Q: What does transition-state theory on PBEsol with r²SCAN+rVV10's prefactor give for an adsorbed Ni monomer on ML 1T-ZrS2 (remark: the same calculation in r2SCAN+rVV10 missed its lab check on barriers)?
A: The single-path hopping rate in the most favorable direction at 25 °C is 3.9e-08 s⁻¹, the single-path hopping rate in the most favorable direction at 100 °C is 0.00042 s⁻¹, the single-path hopping rate in the most favorable direction at 250 °C is 16 s⁻¹ and the single-path hopping rate in the most favorable direction at 400 °C is 5800 s⁻¹.

Q: What does transition-state theory on r²SCAN+rVV10 give for a single F adatom on the W(100) surface (remark: this method missed its lab check on barriers; the slab's magnetism may be an artefact; the prefactor is assumed, and may be tenfold off; only a scale, as the barrier is under 3 kT)?
A: The single-path hopping rate in the most favorable direction at 250 °C is 9.1e+11 s⁻¹ and the single-path hopping rate in the most favorable direction at 400 °C is 2e+12 s⁻¹.

Q: What does transition-state theory on HSE06//r²SCAN+rVV10 with r²SCAN+rVV10's prefactor give for Au_1 on clean InP(110) (remark: the same calculation in r2SCAN+rVV10 missed its lab check on barriers)?
A: The single-path hopping rate in the most favorable direction at 25 °C is 3.6e+08 s⁻¹, the single-path hopping rate in the most favorable direction at 100 °C is 1.9e+09 s⁻¹, the single-path hopping rate in the most favorable direction at 250 °C is 1.2e+10 s⁻¹ and the single-path hopping rate in the most favorable direction at 400 °C is 3.4e+10 s⁻¹.

Q: What does transition-state theory on PBEsol give for an isolated Co adatom on Ru(0001) with 25% Bi in the top layer (remark: not checked against measurements; the adatom is metastable, as it's lower once it enters or rearranges the surface; the clean slab's structure differs between functionals; the added element's arrangement is assumed)?
A: The single-path hopping rate in the most favorable direction at 25 °C is 0.00043 s⁻¹, the single-path hopping rate in the most favorable direction at 100 °C is 0.73 s⁻¹, the single-path hopping rate in the most favorable direction at 250 °C is 3600 s⁻¹ and the single-path hopping rate in the most favorable direction at 400 °C is 400000 s⁻¹.

Task: estimate the transition-state theory on RPBE with r²SCAN+rVV10's prefactor result for Pt_1 on clean ZrN(100) (remark: the same calculation in r2SCAN+rVV10 missed its lab check on barriers; the program warned about an electronic state).
Answer: single-path hopping rate in the most favorable direction at 25 °C 3e+06 s⁻¹, single-path hopping rate in the most favorable direction at 100 °C 4.2e+07 s⁻¹, single-path hopping rate in the most favorable direction at 250 °C 8.3e+08 s⁻¹ and single-path hopping rate in the most favorable direction at 400 °C 4.4e+09 s⁻¹

Task: estimate the transition-state theory on RPBE with r²SCAN+rVV10's prefactor result for a single Ag adatom on the Pt(100) surface (remark: the same calculation in r2SCAN+rVV10 missed its lab check on barriers).
Answer: single-path hopping rate in the most favorable direction at 25 °C 200000 s⁻¹, single-path hopping rate in the most favorable direction at 100 °C 5.4e+06 s⁻¹, single-path hopping rate in the most favorable direction at 250 °C 2.3e+08 s⁻¹ and single-path hopping rate in the most favorable direction at 400 °C 1.8e+09 s⁻¹

Task: estimate the transition-state theory on r²SCAN+rVV10 result for Ge_1 on clean GaAs(110) (remark: this method missed its lab check on barriers).
Answer: single-path hopping rate in the most favorable direction at 25 °C 11000 s⁻¹, single-path hopping rate in the most favorable direction at 100 °C 500000 s⁻¹, single-path hopping rate in the most favorable direction at 250 °C 3.9e+07 s⁻¹ and single-path hopping rate in the most favorable direction at 400 °C 4.3e+08 s⁻¹

Task: estimate the transition-state theory on RPBE with r²SCAN+rVV10's prefactor result for a single Ge adatom on Ir(100) (remark: the same calculation in r2SCAN+rVV10 missed its lab check on barriers).
Answer: single-path hopping rate in the most favorable direction at 25 °C 0.25 s⁻¹, single-path hopping rate in the most favorable direction at 100 °C 110 s⁻¹, single-path hopping rate in the most favorable direction at 250 °C 120000 s⁻¹ and single-path hopping rate in the most favorable direction at 400 °C 5.8e+06 s⁻¹